Simulation summary

Crystal; Space group; Case; Theory; Remark; Result
gaseous TaO⁻; -; triplet, anion of: tantalum monoxide; ωB97X-D3(BJ); -; "Hirshfeld charge q(Ta) -0.48 e; Hirshfeld charge q(O) -0.52 e; Ta Hirshfeld spin population 2.03; O Hirshfeld spin population -0.03"
argon–bromine neutral-atom pair in isolation; -; lowest electronic state found, classical scattering, repulsive part of the potential, Br projectile on a stationary Ar target, lab-frame energy; scalar-relativistic r2SCAN; not checked against measurements; "cross-section for nuclear stopping at an energy of 300 eV 545 eV Å²; cross-section for nuclear stopping at an energy of 900 eV 956 eV Å²; cross-section for nuclear stopping at an energy of 3000 eV 1520 eV Å²; cross-section for nuclear stopping at an energy of 9001 eV 2200 eV Å²"
4H-SiC; -; boron interstitial, 4H polytype, charge 0, spin 1/2, about Cs symmetry, nucleus: Si with 4 C at 1.86 to 1.90 Å, 4.38 Å from the atom with the most spin, mean of 2 alike; PBEsol on HSE06 geometries; "this charge is never the stable one; rough, as it's sensitive to the k-mesh; the isotropic part lacks core polarization"; "isotropic hyperfine constant a(²⁹Si) -13.4 MHz; axial component b of the ²⁹Si hyperfine tensor (A∥ = a + 2b) -0.98 MHz"
wurtzite GaN; P6₃mc, hexagonal; complex of the hydrogen interstitial and substitutional lithium on the gallium site, spin state with total moment 1 μB for defect charge 0 and 0 μB for defect charge -1; r²SCAN; "from an extrapolated curve; such barriers missed their lab check, and real ones can be far lower"; "classical hole capture barrier at charge -1 from the configuration coordinate diagram 0.00 eV; nonradiative hole capture barrier in the Marcus approximation, charge state -1 before capture 0.00 eV"
aqueous oxidation of the Si-Si bond of SiH3-SiH3 (a cluster model of silicon) by HO2⁻; -; 1 M etchant, +3 explicit H2O, multi-step oxidation; r2SCAN-D4/SMD//B3LYP-D4; this method missed its lab check; "overall free-energy barrier ΔG‡ (25 °C, largest climb from the reactants or any earlier minimum) 31.7 kJ mol⁻¹; log10(k_Eyring/s⁻¹) per bond at 25 °C with 1 mol/L etchant 7.2"
aqueous [SbCl3(OH)]⁻; -; seesaw, singlet; B3LYP-D4/C-PCM with 12 explicit outer waters; -; "average first-shell Sb–Cl distance 2.601 Å; mean antimony–oxygen distance for coordinated OH⁻ 2.011 Å; number of hydrogen bonds accepted from the solute by outer-shell water molecules 1; number of hydrogen bonds donated to the solute by outer-shell water molecules 6"
amorphous In-Ga-O with In:Ga = 2:1; -; "Ga atom (bonded to 5 O; 3.33 Å from the defect) at an O vacancy holding one H (charge +1; as H on metal; the missing O was bonded to 2 In and 1 Ga; nearest metals In at 1.9 Å, In at 2.1 Å, Ga at 2.6 Å, Ga at 3.1 Å and Ga at 3.3 Å)"; LAK on r2SCAN geometries; "such values missed their lab check; a learned potential made the glass"; gallium-71 quadrupolar coupling C_Q -23.7 MHz
beta′-AgZn; Pm-3m; -; r2SCAN + Boltzmann transport with electron-phonon scattering; "this method missed its lab check on Hall coefficients for a constant mean free path; the functionals disagree on the Hall coefficient's sign"; "low-field Hall coefficient R_0 at T = 295 K 0.057 ×10⁻¹⁰ m³/C; Hall mobility limited by electron-phonon scattering at T = 295 K 1.1 cm² V⁻¹ s⁻¹"
lithium–zinc neutral-atom pair in isolation; -; lowest electronic state found, relative to the separated-atom limit; scalar-relativistic MP2; not checked against measurements; "E_int at R = 0.07 Å 10996.8 eV; E_int at R = 0.1 Å 6443.7 eV; E_int at R = 0.125 Å 4500.2 eV; E_int at R = 0.15 Å 3284.9 eV; E_int at R = 0.2 Å 1884.3 eV; E_int at R = 0.25 Å 1155.7 eV"
m-HfO₂; -; complex of the fluorine interstitial and substitutional fluorine on the oxygen site, q = -1, S = 1/2, 3-fold coordinated O site with a mean Hf–O distance of 2.08 Å, approximate C1 symmetry; HSE06; -; "net unpaired spin on all fluorine atoms combined 0.01 electrons; net unpaired spin on all hafnium atoms combined 0.65 electrons; net unpaired spin on all oxygen atoms combined 0.34 electrons"
gaseous Sb(NMe2)3; -; name: tris(dimethylamido)antimony; ωB97M-V//ωB97X-D3(BJ); -; energy of the relaxed cation relative to the cation at the neutral geometry -0.46 eV
vacancy-compensated Al-doped Pca2₁ Hf₀.₅Zr₀.₅O₂, Al on 6.25% of cation sites and vacancies on 1.56% of O sites; -; biaxially strained (+1%) (111) film, single Hf₁₅Zr₁₅Al₂O₆₃ SQS, coherent polarization reversal by exchange of the polar and nonpolar spacer layers; r2SCAN+rVV10; "this method missed its lab check; another path to the same state is lower; real films switch at far lower fields"; "intrinsic E_c from the steepest slope of the path (forward) 11.2 MV/cm; intrinsic coercive field from the maximum slope of the switching path, backward 7.9 MV/cm"
zinc blende AlAs; -; substitutional sulfur on the arsenic site, defect charge +1, concentration 1e20 cm⁻³, carrier-phonon scattering not included; HSE06 (partly with r2SCAN force constants) + T-matrix and Boltzmann transport; "the same calculation in r2SCAN missed its lab check on dopants that give free carriers; the defect's scattering is probably a little low"; κ_lat at 300 K with the defect modeled as a pure force-constant perturbation 82.3 W m-1 K-1
amorphous In-Zn oxide (In:Zn = 2:1); -; "In atom (neighbours O at 2.09, 2.11, 2.13 and 2.58 Å; H at 1.88 Å; nearest metal In at 3.37 Å; 1.88 Å from the defect) at an O vacancy holding one H (charge +1; as H on metal; the missing O was bonded to 3 In; nearest metals In at 2.0 Å, In at 2.1 Å, In at 2.8 Å, In at 3.3 Å and In at 3.7 Å)"; HSE06 on r2SCAN geometries; "such values missed their lab check, which had only other elements; a learned potential made the glass"; "C_Q(¹¹⁵In) -188 MHz; electric field gradient asymmetry parameter 0.67"
short-circuited Pt(001)/KNbO₃(001)/Pt(001) capacitor with a tetragonal P4mm film; -; 17 cation planes thick, ending in NbO2, fcc Pt strained to fit the film, abrupt single-domain model; RPBE on r2SCAN+rVV10 geometries; "the same calculation in r2SCAN+rVV10 missed its lab check; sensitive to the k-mesh; carriers spilled into the film in r2SCAN+rVV10, so barriers and fields reflect a pinned band edge, not the interface; includes any change in the interface's bonding"; ΔΦ_B for electrons (P away from electrode − P toward electrode) 0.47 eV
amorphous oxide with a metal composition of In:Ga:Zn = 2:1:1; -; "H atom (neighbours In at 1.87 Å (which has 4 O), In at 2.10 Å (4 O); nearest O at 2.67 and 2.73 Å) at an O vacancy holding one H (charge +1; as H on metal; the missing O was bonded to 2 In and 1 Ga; nearest metals In at 2.1 Å, In at 2.4 Å, Zn at 2.6 Å, Ga at 2.7 Å and Zn at 3.1 Å)"; r²SCAN; "such values missed their lab check, which had only other elements; a learned potential made the glass"; "²H QCC (C_Q) 0.038 MHz; electric field gradient asymmetry parameter 0.44"